DFT results

[r2SCAN+rVV10] HfO2(001) (monoclinic, fluorinated, bridging F: 7.6 nm⁻²), surface O atom (bonded to H and 2 Hf; 0.1 Å below the adsorbate-free surface's top heavy atom) beside reacted HF (split into F (on Hf) and H (on O)), coverage 0.95 per nm² (remark: one of several forms of this termination; the surface is metastable, as it has a lower form; other products may be lower): d(O–H) = 0.97 Å, shortest O–Hf bond length = 2.08 Å, O-Hf bond length (max) = 2.12 Å